Compound	Symmetry	Method	Result
La3Zn4Ge4	Immm	r²SCAN	(ρλ)_max (worst transport axis) 28.9 ×10⁻¹⁶ Ω m²
ZrZn2Ge2	Cmcm	r²SCAN	abs. cross section per particle volume (small sphere in water, 400–700 nm) 9.7 μm²/μm³; abs. cross section per particle volume (small sphere in water, 700–1350 nm) 3.4 μm²/μm³
HfMnRuRh	F-43m	r²SCAN	shortest Hf–Rh bond length 2.72 Å; shortest Hf–Ru bond length 2.72 Å; shortest Mn–Ru bond length 2.72 Å
Sr2CoCuSn4	Amm2	r²SCAN	shortest Co–Sn bond length 2.57 Å; shortest Cu–Sn bond length 2.57 Å; shortest Sr–Sn bond length 3.46 Å